Calculated properties

Calculations on Sn3Se2S2 (space group C2/m) with r2SCAN+rVV10 yield a hole mass (at 9° from c) of 0.33 m_e, a hole mass (along b) of 0.48 m_e and a hole mass (at 9° from the normal to the bc plane) of 2.3 m_e.
Calculations on LaRhSn (space group C2/m) with r²SCAN yield a unscreened plasma energy of free electrons of 2.86 eV, a least unscreened plasma energy over polarisations of 2.36 eV, a lowest plasmon of 12.50 eV, a sunlight absorbed by an opaque piece of 49 %, a daylight through a 10 nm film of 28 % and a width of hyperbolic range of 0.00 eV.
Calculations on orthorhombic Fe$_4$RhAl$_5$ (space group Pmmm) with r2SCAN+SOC yield a magnetic anisotropy constant of 0.91 MJ/m³ and a magnetic anisotropy energy of 0.18 meV per magnetic atom.
With r²SCAN, we obtain for orthorhombic La$_3$CuO$_6$ (space group Cmc2$_1$) a site moments (Cu) of 0.88 μB.
With r²SCAN, we obtain for Cu3Cr3Te8 (space group R-3m) an energy of formation of -0.28 eV/atom.
With r²SCAN, we obtain for WMnB (space group Pnma) a resistivity times mean free path along worst axis of 24.7 ×10⁻¹⁶ Ω m² and a spin polarisation of current of -18 %.
Calculations on monoclinic RaEuBr$_4$ (space group C2/c) with HSE06 yield a theoretical least direct gap of 2.75 eV and a theoretical band gap with spin-orbit coupling of 2.45 eV.
Calculations on monoclinic C$_{13}$H$_{14}$Cl$_2$N$_2$Zn (space group P2$_1$/m) with r2SCAN+rVV10 yield an electron mass (along b) of 1.0 m_e and an electron mass (along a) of 1.7 m_e.